Computed values

According to r2SCAN, HfZrTi4 [P6/mmm] (remark: the magnetic order is undecided) has a magnetization M of 0.1 Bohr magnetons per atom.

According to r2SCAN, Li4RhAlGe2 [P-4m2, No. 115] has a magnetization M of 0.0 Bohr magnetons per atom.

At the HSE06 level, Cr2OCl2 [Fddd, No. 70] shows a magnetization M of 0.0 Bohr magnetons per atom.

At the r2SCAN+rVV10 level, KTlTe2 [I222, No. 23] shows a magnetization M of 0.0 Bohr magnetons per atom.